Simulation summary

formula & symmetry & system & method & remark & log10 of the vacancies per host atom needed to trap half of the S (100 °C) & log10 of the vacancies per host atom needed to trap half of the S (400 °C) & log10 of the vacancies per host atom needed to trap half of the S (800 °C) \\
\hline
cobalt monosilicide & P2₁3 & bound S–vacancy pair, with the vacancy on the Si site, & PBEsol on rescaled r2SCAN geometries & not checked against measurements; the small cell strains the interstitial, raising its energy & -103.0 & -57.2 & -36.0 \\